DFT results

Task: estimate the DD-r²SCAN result for a rhodium dopant on a hafnium site in monoclinic HfO2 (space group P2_1/c) (spin-polarized, total moment 0 μB at charge state -1 and 1 μB at charge state -2) (remark: such values missed their lab check).
Answer: relaxation energy in charge state -1, from the equilibrium geometry of charge state -2 1.46 eV, electron–phonon coupling strength (Huang–Rhys factor) in charge state -1, from the geometry of charge state -2 32, accepting-mode phonon energy ħΩ for charge state -1, along the -1/-2 configuration coordinate 42 meV, relaxation energy in charge state -2, from the equilibrium geometry of charge state -1 1.35 eV, electron–phonon coupling strength (Huang–Rhys factor) in charge state -2, from the geometry of charge state -1 34 and accepting-mode phonon energy ħΩ for charge state -2, along the -1/-2 configuration coordinate 35 meV

Q: What does r2SCAN give for a sulfur dopant on a nitrogen site in β-Si3N4 (N sublattice position coordinated by 3 Si atoms, mean separation 1.74 Å, total spin magnetization 1 μB (charge state -2), 0 μB (charge state -3), metastable state of the -2 defect) (remark: it has rearranged away from the named sites; one charge is never the lowest (negative U); a lower electronic state was found; such values missed their lab check)?
A: The relaxation energy in charge state -2, from the equilibrium geometry of charge state -3 is 1.12 eV, the electron–phonon coupling strength (Huang–Rhys factor) in charge state -2, from the geometry of charge state -3 is 33, the accepting-mode phonon energy ħΩ for charge state -2, along the -2/-3 configuration coordinate is 29 meV, the relaxation energy in charge state -3, from the equilibrium geometry of charge state -2 is 1.32 eV, the electron–phonon coupling strength (Huang–Rhys factor) in charge state -3, from the geometry of charge state -2 is 42 and the accepting-mode phonon energy ħΩ for charge state -3, along the -2/-3 configuration coordinate is 28 meV.

Q: What does DD-r²SCAN give for tungsten on a lattice site in c-Si (spin-polarized, total moment 2 μB at charge state 0 and 1 μB at charge state -1) (remark: such values missed their lab check)?
A: The relaxation energy in charge state 0, from the equilibrium geometry of charge state -1 is 0.05 eV, the electron–phonon coupling strength (Huang–Rhys factor) in charge state 0, from the geometry of charge state -1 is 1.5, the accepting-mode phonon energy ħΩ for charge state 0, along the 0/-1 configuration coordinate is 35 meV, the relaxation energy in charge state -1, from the equilibrium geometry of charge state 0 is 0.05 eV, the electron–phonon coupling strength (Huang–Rhys factor) in charge state -1, from the geometry of charge state 0 is 1.4 and the accepting-mode phonon energy ħΩ for charge state -1, along the 0/-1 configuration coordinate is 35 meV.

Task: estimate the HISS result for a scandium dopant on a silicon site in 4H-SiC (at a cubic (k) Si lattice site, total spin moment 1 μB in the 0 charge state and 0 μB in the -1 charge state) (remark: such values missed their lab check).
Answer: relaxation energy in charge state 0, from the equilibrium geometry of charge state -1 0.48 eV, electron–phonon coupling strength (Huang–Rhys factor) in charge state 0, from the geometry of charge state -1 8.0, accepting-mode phonon energy ħΩ for charge state 0, along the 0/-1 configuration coordinate 54 meV, relaxation energy in charge state -1, from the equilibrium geometry of charge state 0 0.53 eV, electron–phonon coupling strength (Huang–Rhys factor) in charge state -1, from the geometry of charge state 0 8.6 and accepting-mode phonon energy ħΩ for charge state -1, along the 0/-1 configuration coordinate 56 meV